DFT (PBEsol) run on (010) MoW3Si8 surface in Immm, no. 71, t_film = 3.9 Å finished: density of states within about 0.2 eV of the Fermi level = 1.161 states/eV per atom
DFT (PBE) run on TiHfN2 in P4/mmm, no. 123 finished: density of states within about 0.2 eV of the Fermi level = 0.405 states/eV per atom, mean Fermi velocity = 7.400 10⁵ m/s
WC run on (111) L12 Pt3Ag surface, t_film = 6.8 Å finished: density of states within about 0.2 eV of the Fermi level = 1.129 states/eV per atom
PBE+D3(BJ) run on AuAg in Pmmn, (010) surface, 8.1 Å film (remark: doubtful) finished: density of states within about 0.2 eV of the Fermi level = 0.322 states/eV per atom
r2SCAN meta-GGA run on Li, film, in (110) orientation,, ≈7 Å thick, Li → Ca substitution at the outermost Li sites finished: density of states within about 0.2 eV of the Fermi level = 1.392 states/eV per atom
DFT (PBE) run on fluorite-type Sn2Pt finished: density of states within about 0.2 eV of the Fermi level = 0.364 states/eV per atom, mean Fermi velocity = 8.853 10⁵ m/s
optB86b-vdW run on WC-type WN finished: density of states within about 0.2 eV of the Fermi level = 0.499 states/eV per atom, mean Fermi velocity = 7.179 10⁵ m/s
PBE+D3(BJ) run on (10-10) hcp Mg surface, t_film = 11.0 Å finished: density of states within about 0.2 eV of the Fermi level = 0.402 states/eV per atom
r2SCAN meta-GGA run on ZrN, (10-10) film, about 8 Å thick finished: density of states within about 0.2 eV of the Fermi level = 0.358 states/eV per atom
RPBE run on FePTe3 in C2/m, no. 12 (remark: doubtful) finished: density of states within about 0.2 eV of the Fermi level = 0.680 states/eV per atom
DFT (PBE) run on ZnO, film, in (10-10) orientation,, ≈11 Å thick, Zn → Mn substitution at the outermost Zn sites finished: density of states within about 0.2 eV of the Fermi level = 0.063 states/eV per atom, spin polarisation near the Fermi level = 64.49 %, largest spin moment on one atom = 4.265 μB
DFT (PBE) run on (110) B1 HfC surface, t_film = 9.9 Å finished: density of states within about 0.2 eV of the Fermi level = 0.305 states/eV per atom
DFT (PBEsol) run on (11-20) hexagonal HfB2 surface, t_film = 6.3 Å finished: density of states within about 0.2 eV of the Fermi level = 0.352 states/eV per atom
DFT (PBEsol) run on ZrHfCO in R3m, no. 160 finished: density of states within about 0.2 eV of the Fermi level = 0.279 states/eV per atom, mean Fermi velocity = 6.885 10⁵ m/s
PBEsol+D3(BJ) run on (0001) hcp Cd surface in P6_3/mmc, no. 194, t_film = 7.9 Å (remark: doubtful) finished: density of states within about 0.2 eV of the Fermi level = 0.234 states/eV per atom
optB86b-vdW run on (100) NiZrSi2 surface in Pmn2_1, no. 31, t_film = 7.7 Å finished: density of states within about 0.2 eV of the Fermi level = 0.343 states/eV per atom
DFT-LDA run on In2ZrHf in P2_1/m, no. 11 finished: density of states within about 0.2 eV of the Fermi level = 0.666 states/eV per atom
DFT (PBEsol) run on (001) Co6Ru surface in C2/m, no. 12, t_film = 16.4 Å finished: density of states within about 0.2 eV of the Fermi level = 1.473 states/eV per atom, spin polarisation near the Fermi level = -31.88 %, largest spin moment on one atom = 1.827 μB
DFT (PBE) run on (11-20) NiCoSi4 surface in R-3m, no. 166, t_film = 7.5 Å finished: density of states within about 0.2 eV of the Fermi level = 0.435 states/eV per atom
DFT (PBEsol) run on InLiO in P4/mmm, (110) surface, 10.4 Å film finished: density of states within about 0.2 eV of the Fermi level = 0.172 states/eV per atom
r2SCAN meta-GGA run on (110) L10 FeNi surface in P4/mmm, no. 123, t_film = 10.5 Å finished: density of states within about 0.2 eV of the Fermi level = 0.741 states/eV per atom, spin polarisation near the Fermi level = -66.34 %, largest spin moment on one atom = 3.133 μB
revPBE run on C54 TiGe2 in Fddd, (001) surface, 8.8 Å film finished: density of states within about 0.2 eV of the Fermi level = 0.939 states/eV per atom
DFT (PBE) run on (111) Ta surface in Im-3m, no. 229, t_film = 22.0 Å finished: density of states within about 0.2 eV of the Fermi level = 1.305 states/eV per atom
DFT (PBE) run on RuLaSi3 in I4mm, no. 107 finished: density of states within about 0.2 eV of the Fermi level = 0.380 states/eV per atom
DFT (PBEsol) run on (001) Ti2GeSi3 surface in P2/c, no. 13, t_film = 4.3 Å finished: density of states within about 0.2 eV of the Fermi level = 0.769 states/eV per atom
DFT (PBE) run on NiPtGe2 in Pmn2_1, no. 31 finished: density of states within about 0.2 eV of the Fermi level = 0.347 states/eV per atom
WC run on FeSb2, film, in (010) orientation,, ~10 Å thick finished: density of states within about 0.2 eV of the Fermi level = 0.797 states/eV per atom, spin polarisation near the Fermi level = -33.92 %, largest spin moment on one atom = 1.989 μB
DFT (PBE) run on (110) InTl surface in Imma, no. 74, t_film = 8.4 Å (remark: doubtful) finished: density of states within about 0.2 eV of the Fermi level = 0.610 states/eV per atom
DFT-LDA run on (001) Al2Ni surface in Immm, no. 71, t_film = 4.0 Å finished: density of states within about 0.2 eV of the Fermi level = 0.723 states/eV per atom
DFT (PBE) run on δ′-NbN in P63/mmc, (10-10) surface, 12.9 Å film finished: density of states within about 0.2 eV of the Fermi level = 0.462 states/eV per atom
DFT (PBE) run on WTaO4, film, in (100) orientation,, approximately 10 Å in thickness, {110}-oriented in the parent tetragonal frame, selenium in place of the outermost oxygen finished: density of states within about 0.2 eV of the Fermi level = 0.445 states/eV per atom
DFT (PBE) run on (0001) Ni2CoFe4 surface in R-3m, no. 166, t_film = 11.5 Å finished: density of states within about 0.2 eV of the Fermi level = 0.961 states/eV per atom, spin polarisation near the Fermi level = -64.51 %, largest spin moment on one atom = 3.016 μB